Calculated properties

Task: estimate the r2SCAN result for Zr4AuN2 [Cmcm, #63].
Answer: product of resistivity and electron mean free path along the least favourable axis 29.1 ×10⁻¹⁶ Ω m²

Q: What does r2SCAN give for As$_2$Pd$_3$Rh [Ibam, orthorhombic]?
A: The product of resistivity and electron mean free path along the least favourable axis is 28.5 ×10⁻¹⁶ Ω m².